Simulation summary

Compound	Space group	System	Theory	Remark	Result
AlGa3B4N4P4	P-6m2	-	PET-OMAD-S+D3(BJ) (machine-learned potential)	-	minimum optical phonon frequency ω_min at the Γ point (imaginary modes negative) 70.39 cm⁻¹
Al1 Ga5 P6	C222	-2.4% biaxial strain in the (001) plane	GGA-PBEsol	-	minimum optical phonon frequency ω_min at the Γ point (imaginary modes negative) 92.81 cm⁻¹; direction-averaged optical dielectric constant 10.14; static refractive index n(0) averaged over directions 3.184
KCeIrO4	I4mm	-	SevenNet-l3i5 (machine-learned potential)	-	minimum optical phonon frequency ω_min at the Γ point (imaginary modes negative) -89.45 cm⁻¹
cubic perovskite BaZrO3	-	+3% biaxial strain in the (001) plane	MACE-MPA-0 (machine-learned potential)	-	minimum optical phonon frequency ω_min at the Γ point (imaginary modes negative) -57.30 cm⁻¹
N2 Nb1 Zr1	P4/mmm	-	SevenNet-l3i5 (machine-learned potential)	-	minimum optical phonon frequency ω_min at the Γ point (imaginary modes negative) 105.8 cm⁻¹
S2 Ta1	-	2D sheet	r²SCAN	-	minimum optical phonon frequency ω_min at the Γ point (imaginary modes negative) 225.0 cm⁻¹
Ca3 In2	P4/mbm	on the lattice of Ca3Hg2	SevenNet-l3i5 (machine-learned potential)	-	minimum optical phonon frequency ω_min at the Γ point (imaginary modes negative) 63.55 cm⁻¹
Ag1 In1 Ti2	P4mm	+1% uniaxial strain along [100]	DFT-LDA	-	minimum optical phonon frequency ω_min at the Γ point (imaginary modes negative) 120.5 cm⁻¹
Al1 B2 N3	Cm	+1% uniaxial strain along [001]	GGA-PBE	-	minimum optical phonon frequency ω_min at the Γ point (imaginary modes negative) 158.2 cm⁻¹; direction-averaged optical dielectric constant 4.826
Cu1 Mg1 O2	P-6m2	-	GGA-PBEsol	-	minimum optical phonon frequency ω_min at the Γ point (imaginary modes negative) 212.1 cm⁻¹
ordered MoS1.5Se0.5	P3m1	+1.2% shear strain between [11-20] and [0001]	GFN1-xTB (tight binding)	doubtful: it relaxed to a cell whose proportions differ from the given one's by over 8%	minimum optical phonon frequency ω_min at the Γ point (imaginary modes negative) 20.01 cm⁻¹
Cl1 Cu1	-	2D sheet	DFT-LDA	-	minimum optical phonon frequency ω_min at the Γ point (imaginary modes negative) 70.52 cm⁻¹
BiCl3	-	sheet	r²SCAN	-	minimum optical phonon frequency ω_min at the Γ point (imaginary modes negative) 37.61 cm⁻¹
Bi1 Sb3 Se3 Te3	R3m	-	MACE-MPA-0+D3(BJ) (machine-learned potential)	-	minimum optical phonon frequency ω_min at the Γ point (imaginary modes negative) 22.42 cm⁻¹
Hg3ZnTe4	P-4m2	+2.4% biaxial strain in the (001) plane	PET-OMAD-S (machine-learned potential)	-	minimum optical phonon frequency ω_min at the Γ point (imaginary modes negative) 11.35 cm⁻¹
MgCu3	Cmmm	-	GGA-PBE	-	minimum optical phonon frequency ω_min at the Γ point (imaginary modes negative) 37.47 cm⁻¹
MgIn	P4/mmm	+2% biaxial strain in the (110) plane	AM05	-	minimum optical phonon frequency ω_min at the Γ point (imaginary modes negative) 126.9 cm⁻¹
In3Ga2PSb4	R3m	-	PET-OMAD-S (machine-learned potential)	-	minimum optical phonon frequency ω_min at the Γ point (imaginary modes negative) 26.68 cm⁻¹
Ag1 Cu1 Ga1 Ni1	F-43m	-	SevenNet-l3i5 (machine-learned potential)	-	minimum optical phonon frequency ω_min at the Γ point (imaginary modes negative) 135.6 cm⁻¹
epsilon-InSe	P-6m2	+1.5% biaxial strain in the (0001) plane	PBE+D3(BJ)	-	minimum optical phonon frequency ω_min at the Γ point (imaginary modes negative) 20.81 cm⁻¹
O1 Sn1	-	2D sheet	SevenNet-0 (machine-learned potential)	-	minimum optical phonon frequency ω_min at the Γ point (imaginary modes negative) 96.76 cm⁻¹
ScCuOTe	Pmm2	+3% biaxial strain in the (001) plane	GGA-PBEsol	-	minimum optical phonon frequency ω_min at the Γ point (imaginary modes negative) 59.76 cm⁻¹
scheelite-type SrWO4	-	-	r²SCAN	-	minimum optical phonon frequency ω_min at the Γ point (imaginary modes negative) 75.02 cm⁻¹
Cs2 O1	R-3m	+3% uniaxial strain along [1-100]	GGA-PBE	-	minimum optical phonon frequency ω_min at the Γ point (imaginary modes negative) 46.65 cm⁻¹